A pair made of Zr replacing Al and Be replacing Al (Zr_Al–Be_Al) in wurtzite aluminum nitride (#186) (lowest-energy structure taken separately for each charge) was studied in DD-r2SCAN (remark: not checked against measurements), where its lowest principal value of the elastic dipole (positive if it expands the crystal) (charge +1, Fermi level at the valence band top) equals 6.4 eV, its middle principal value of the elastic dipole (positive if it expands the crystal) (charge +1, Fermi level at the valence band top) equals 6.8 eV and its highest principal value of the elastic dipole (positive if it expands the crystal) (charge +1, Fermi level at the valence band top) equals 14.3 eV.
Cu replacing Zn (Cu_Zn) in zinc telluride (#216) (lowest-energy structure taken separately for each charge) was studied in HSE06 hybrid DFT (remark: not checked against measurements), where its lowest principal value of the elastic dipole (positive if it expands the crystal) (charge 0) equals -4.1 eV, its middle principal value of the elastic dipole (positive if it expands the crystal) (charge 0) equals -1.0 eV and its highest principal value of the elastic dipole (positive if it expands the crystal) (charge 0) equals -1.0 eV.
Within DD-r2SCAN, Al on Si's site next to N on O's site in Si2N2O (Cmc21) (in its lowest form at each charge) (remark: the supercell may bias an open shell's anisotropy; not checked against measurements) is found to have a lowest principal value of the elastic dipole (positive if it expands the crystal) (charge 0) of 8.0 eV, a middle principal value of the elastic dipole (positive if it expands the crystal) (charge 0) of 9.6 eV and a highest principal value of the elastic dipole (positive if it expands the crystal) (charge 0) of 10.7 eV.
Li on Ga's site next to Mn on Ga's site in wurtzite GaN (P63mc) (in its lowest form at each charge) was studied in HSE06 hybrid DFT (remark: not checked against measurements), where its lowest principal value of the elastic dipole (positive if it expands the crystal) (charge -2, Fermi level at the valence band top) equals 1.0 eV, its middle principal value of the elastic dipole (positive if it expands the crystal) (charge -2, Fermi level at the valence band top) equals 4.6 eV and its highest principal value of the elastic dipole (positive if it expands the crystal) (charge -2, Fermi level at the valence band top) equals 6.8 eV.
Within r2SCAN meta-GGA, Al on Si's site next to C on O's site in alpha-quartz SiO2 (P3221) (in its lowest form at each charge) (remark: depends on the cell's size; not checked against measurements) is found to have a lowest principal value of the elastic dipole (positive if it expands the crystal) (charge +1, Fermi level at the valence band top) of -17.5 eV, a middle principal value of the elastic dipole (positive if it expands the crystal) (charge +1, Fermi level at the valence band top) of 6.8 eV and a highest principal value of the elastic dipole (positive if it expands the crystal) (charge +1, Fermi level at the valence band top) of 12.3 eV.
Within DD-r2SCAN, a pair made of Ga replacing Si and Ga replacing Si (Ga_Si–Ga_Si) in 4H-silicon carbide (#186) (lowest-energy structure taken separately for each charge) (remark: not checked against measurements) is found to have a lowest principal value of the elastic dipole (positive if it expands the crystal) (charge -1, Fermi level at the valence band top) of 3.9 eV, a middle principal value of the elastic dipole (positive if it expands the crystal) (charge -1, Fermi level at the valence band top) of 15.1 eV and a highest principal value of the elastic dipole (positive if it expands the crystal) (charge -1, Fermi level at the valence band top) of 19.0 eV.
Within r2SCAN meta-GGA, a pair made of Ge on a lattice site and Al on a lattice site (Ge_C–Al_C) in diamond (carbon) (lowest-energy structure taken separately for each charge) (remark: the pair may not be bound) is found to have a lowest principal value of the elastic dipole (positive if it expands the crystal) (charge -1, Fermi level at the valence band top) of 51.4 eV, a middle principal value of the elastic dipole (positive if it expands the crystal) (charge -1, Fermi level at the valence band top) of 63.7 eV and a highest principal value of the elastic dipole (positive if it expands the crystal) (charge -1, Fermi level at the valence band top) of 63.7 eV.
A pair made of Al replacing Si and Al replacing Si (Al_Si–Al_Si) in β-silicon nitride (lowest-energy structure taken separately for each charge) was studied in HSE06 hybrid DFT (remark: the pair may not be bound; not checked against measurements), where its lowest principal value of the elastic dipole (positive if it expands the crystal) (charge -2, Fermi level at the valence band top) equals 12.3 eV, its middle principal value of the elastic dipole (positive if it expands the crystal) (charge -2, Fermi level at the valence band top) equals 14.7 eV and its highest principal value of the elastic dipole (positive if it expands the crystal) (charge -2, Fermi level at the valence band top) equals 19.6 eV.
Ga on Sn's site next to Sb on Sn's site in rutile SnO2 (P42/mnm) (in its lowest form at each charge) was studied in HSE06 hybrid DFT (remark: the pair may not be bound; the supercell may bias an open shell's anisotropy; not checked against measurements), where its lowest principal value of the elastic dipole (positive if it expands the crystal) (charge +2, Fermi level at the valence band top) equals -12.4 eV, its middle principal value of the elastic dipole (positive if it expands the crystal) (charge +2, Fermi level at the valence band top) equals -7.3 eV and its highest principal value of the elastic dipole (positive if it expands the crystal) (charge +2, Fermi level at the valence band top) equals 2.2 eV.
Within DD-r2SCAN, a pair made of Zr replacing Ga and Li replacing Ga (Zr_Ga–Li_Ga) in beta-gallium(III) oxide (#12) (lowest-energy structure taken separately for each charge) (remark: the supercell may bias an open shell's anisotropy; not checked against measurements) is found to have a lowest principal value of the elastic dipole (positive if it expands the crystal) (charge +1, Fermi level at the valence band top) of 11.7 eV, a middle principal value of the elastic dipole (positive if it expands the crystal) (charge +1, Fermi level at the valence band top) of 13.2 eV and a highest principal value of the elastic dipole (positive if it expands the crystal) (charge +1, Fermi level at the valence band top) of 14.7 eV.
A pair made of a Ca vacancy and Na replacing Ca (V_Ca–Na_Ca) in α-calcium fluoride (ground-state configuration along the migration path) was studied in DFT (PBEsol) (remark: the pair may not be bound; not checked against measurements), where its lowest principal value of the elastic dipole (positive if it expands the crystal) (charge -3, Fermi level at the valence band top) equals 13.5 eV, its middle principal value of the elastic dipole (positive if it expands the crystal) (charge -3, Fermi level at the valence band top) equals 13.6 eV and its highest principal value of the elastic dipole (positive if it expands the crystal) (charge -3, Fermi level at the valence band top) equals 13.6 eV.
Within r2SCAN meta-GGA, an interstitial K atom (K_i) in cubic yttria (#206) (ground-state configuration along the migration path) (remark: not checked against measurements) is found to have a lowest principal value of the elastic dipole (positive if it expands the crystal) (charge +1, Fermi level at the valence band top) of 12.2 eV, a middle principal value of the elastic dipole (positive if it expands the crystal) (charge +1, Fermi level at the valence band top) of 13.1 eV and a highest principal value of the elastic dipole (positive if it expands the crystal) (charge +1, Fermi level at the valence band top) of 13.1 eV.